Simulation summary

Calculations on AlLaCl₆ (C2) with mTASK (remark: doubtful) yield a directionally averaged hole effective mass (harmonic mean) of 5.649 m_e.
With r2SCAN, we obtain for TiZnCu₂Se₄ (I4̄2m) a directionally averaged hole effective mass (harmonic mean) of 1.565 m_e.
Calculations on C4O6 (P21/c) with HSE06+D3(BJ) (remark: doubtful) yield a directionally averaged hole effective mass (harmonic mean) of 4.694 m_e.
With mBJ, we obtain for Cd2ZnSSe2 (Cmc21) (+2.4% uniaxial strain along [100], other dimensions held) a directionally averaged hole effective mass (harmonic mean) of 0.500 m_e.
With HSE06, we obtain for RbF (R3m) (remark: doubtful) a directionally averaged hole effective mass (harmonic mean) of 3.694 m_e.
With rSCAN, we obtain for TiMgO₃ (P4mm) (remark: doubtful) a directionally averaged hole effective mass (harmonic mean) of 1.396 m_e.
With r2SCAN+rVV10, we obtain for triclinic V₂Mg₂O₇ (remark: doubtful) a directionally averaged hole effective mass (harmonic mean) of 2.472 m_e.
Calculations on Li₂Si₃O₇ (Pbcm) (uniaxial strain ∥ [100]: +0.8%) with HSE06 (remark: doubtful) yield a directionally averaged hole effective mass (harmonic mean) of 4.226 m_e.
With SOGGA, we obtain for TaYN₂O (Pmc2₁) (pressurized to 5 GPa) a directionally averaged hole effective mass (harmonic mean) of 1.308 m_e.
With mBEEF, we obtain for AlBi₂S₄Cl (C2/m) (pressurized to 1.5 GPa) a directionally averaged hole effective mass (harmonic mean) of 0.652 m_e.
With PBEsol, we obtain for NbAlLu₂O₇ (Cm) (ε_biax = +0.8% in the (001) plane) (remark: doubtful) a directionally averaged hole effective mass (harmonic mean) of 3.325 m_e.
Calculations on Pb2HfSnO6 (P4/mmm) with r2SCAN (remark: doubtful) yield a directionally averaged hole effective mass (harmonic mean) of 1.636 m_e.